| crystal | space group | case | method | remark | substitutional energy [eV] |
|---|---|---|---|---|---|
| Cs2Rb2OBr2 | I4/mmm | Cl on the O site, substituted fraction x = 1/5 | DFT-HSE06 | - | -0.09 |
| In3AlP3Sb | Pm | Bi on the Sb site, substituted fraction x = 1/4 | BLYP+D3 | doubtful: it includes the strain energy of another functional's geometry | 0.54 |
| 312 MAX phase Zr3C2Sn | - | Sc on the Zr site (3-fold site), substituted fraction x = 1/18 | DFT-PBEsol | doubtful | 0.16 |
| Hf2NiAl3 | P63/mmc | Mo on the Hf site, substituted fraction x = 1/12 | DFT-PBEsol | - | 0.45 |